First-principles data

At the DFT (PBE) level, the (101) surface of KFe2As2 (I4/mmm) (7.2 Å film) shows a work function of 3.92 eV. According to DFT (PBE), monoclinic Mg2ZnCdSn4O12 (Pm) (remark: doubtful: the cell and its end members may not have kept one structure) has a mixing energy relative to MgZnSn2O6 and MgCdSn2O6 in the Pmc21 structure of 2.283 meV atom⁻¹. According to DFT (PBEsol), the (110) surface of tetragonal tantalum dioxide (I4_1/amd) (4.3 Å slab) has a specific surface energy of 2.33 J/m². According to r2SCAN meta-GGA, a neutral O vacancy in KTaO3 (Pm-3m) (35-atom cell) (remark: doubtful: the moment doesn't fit the electron count, so bands are partly filled on this k-mesh) has a net spin magnetic moment per cell of 1.331 Bohr magnetons and a highest spin magnetic moment among all atomic sites of 0.137 Bohr magnetons. According to DFT (PBE), the (010) surface of Sn2Ge3Se2Te3 (Cm) (8.3 Å film) has an ionization potential of 4.48 eV. At the DFT (PBEsol) level, the (010) surface of monoclinic Ag2CuSn (Pm) (20.6 Å slab) shows an average DOS within approximately ±0.2 eV of the Fermi level of 0.291 states/eV per atom. According to DFT (PBE), the (001) surface of monoclinic Al2Si2O7 (C2/c) (4.4 Å slab) has a computed band-gap energy of 3.73 eV. At the LAK level, a neutral Ga antisite on the Al site (GaAl) in CuAu-ordered Ga0.5Al0.5N (32-site supercell, all Δμ = 0 relative to the elemental phases) (remark: doubtful: it includes the strain energy of another functional's geometry) shows a formation energy E_f of 1.88 eV. According to PBE0@PBE, the (11-20) surface of rhombohedral ordered Mg0.5Zn0.5O (R-3m) (4.6 Å slab) has a computed band-gap energy of 2.58 eV. Measurements on Mg0.5Zn0.5O (alloy) find a band gap of 4.5 eV (film, metastable solid solution). According to DFT (PBEsol), the (001) surface of monoclinic RuNiGe2 (P2_1/m) (6.3 Å slab) has an average DOS within approximately ±0.2 eV of the Fermi level of 0.517 states/eV per atom. According to DFT (PBEsol), the (100) surface of SnGeO4 (Cmmm) (9.7 Å film) has a mean nearest-neighbour distance of 1.910 angstrom, a film thickness (nucleus to nucleus) of 9.162 angstrom and a shortest interatomic contact of 1.805 angstrom. At the DFT (PBEsol) level, the (110) surface of L10 NiFe (P4/mmm) (7.0 Å film) shows a work function of 4.73 eV. According to DFT (PBE), the (11-20) surface of hexagonal nickel(II) sulfide (3.4 Å slab) has a work function of 4.94 eV. According to SevenNet-0+D3(BJ) (machine-learned potential), a neutral interstitial Li atom (Li(i)) in orthorhombic Sb2SSeI2 (Pmn2_1) (24-site supercell, all Δμ = 0 relative to the elemental phases) has a formation energy E_f of -1.80 eV. According to GLLB-SC, orthorhombic SnSi2Ge3 (Imm2) has a m_e* of 0.27 m₀. At the HSEsol level, a 2D sheet of ε-indium monoselenide (P-6m2) (thickness of 2 layers) shows an ionization potential of 6.14 eV. According to SCAN, the (001) surface of scheelite-type NaO4I (I41/a) (11.7 Å film) (remark: doubtful: it includes the strain energy of another functional's geometry) has a specific surface energy of 0.27 J/m². According to DFT (PBEsol), the (110) surface of cubic BeCo2Si (Fm-3m) (7.5 Å slab) has a mean nearest-neighbour distance of 2.267 angstrom, a film thickness (nucleus to nucleus) of 5.783 angstrom and a shortest interatomic contact of 2.238 angstrom. At the DFT (PBEsol) level, a Ge dopant on a Si site (GeSi) (9-fold site) in tetragonal BaMg4Si3 (P4/mmm) (doped with 16.7% germanium) shows an average DOS within approximately ±0.4 eV of the Fermi level of 0.192 states/eV per atom. According to WC, tetragonal SrCa2AsBr3 (P4/mmm) has a computed band-gap energy of 1.31 eV. According to PET-MAD-S 1.6 (machine-learned potential), the (001) surface of epsilon-Ti2N (P42/mnm) (6.0 Å film) has a specific surface energy of 2.94 J/m². At the revPBE level, the (100) surface of orthorhombic TiMoCo2Si2 (Pmn2_1) (5.4 Å slab) shows a work function of 4.19 eV. According to MACE-MPA-0 (machine-learned potential), HfZr4O10 (I4/m) has a cell volume per atom of 11.3 Å³ per atom. According to revPBE, a (010) thin film of CaZrSi2 (around 8 Å in thickness, indices relative to the ordered structure's axes) has a work function of 3.52 eV.